Computed values

Crystal & System & Method & Remark & Result \\
\hline
F-terminated α-Al2O3(0001) (15.3 F/nm²) & ligand transfer F* + TiCl4 → Cl* + TiFCl3, which hands Cl to a top Al atom (originally bonded to 3 O and 3 F), lateral cell area of 1.37 nm² & r²SCAN+rVV10 & - & net Bader charge on the reacting F atom at the saddle point -0.90 e; net Bader charge on the reacting Ti atom at the saddle point 2.09 e; net Bader charge on the reacting Cl atom at the saddle point -0.75 e \\
Rh(111) with a terrace F coverage of 4.0 nm⁻² & etch step *RhF + *F → RhF2(g) (the Rh is an adatom, and takes F from the terrace), lateral cell area of 0.99 nm² & r²SCAN+rVV10 & r2SCAN+rVV10's magnetism here may be an artefact; the saddle may be that of another motion & net Bader charge on the reacting F atom at the saddle point -0.59 e \\
fluorinated β-Ga2O3(010) with 11.6 F/nm² & ligand transfer F* + SiHCl(CH3)2 → H* + SiFCl(CH3)2, which hands H to a top Ga atom (originally bonded to 3 F and 2 O), lateral cell area of 1.37 nm² & r²SCAN+rVV10 & the surface is metastable, as it has a lower form & net Bader charge on the reacting F atom at the saddle point -0.81 e; net Bader charge on the reacting Si atom at the saddle point 2.92 e; net Bader charge on the reacting H atom at the saddle point -0.48 e \\
ScF3(100) slab at its fivefold-coordinated site & ligand transfer F* + AlCl(CH3)2 → CH3* + AlFCl(CH3), which hands CH3 to a top Sc atom (originally bonded to 5 F), lateral cell area of 1.62 nm² & r²SCAN+rVV10 & - & net Bader charge on the reacting F atom at the saddle point -0.86 e; net Bader charge on the reacting Al atom at the saddle point 2.49 e; net Bader charge on the reacting C atom at the saddle point -0.43 e \\
W(110) with a terrace F coverage of 0.9 nm⁻² & etch step *WOF3 + *F → WOF4(g) (the W is an adatom, and takes F from the terrace), lateral cell area of 1.13 nm² & r²SCAN+rVV10 & - & net Bader charge on the reacting F atom at the saddle point -0.71 e \\
Ru(0001) with a terrace F coverage of 4.0 nm⁻² & etch step *RuO2 + *F → RuO2F(g) (the Ru is an adatom, and takes F from the terrace), lateral cell area of 1.01 nm² & r²SCAN+rVV10 & a structure isn't fully relaxed; the saddle covers only part of the step & net Bader charge on the reacting F atom at the saddle point -0.66 e \\